1. trigonal Sr2AgPI2 (space group P-3m1, #164): r²SCAN+rVV10 net spin moment 0.0 μB/atom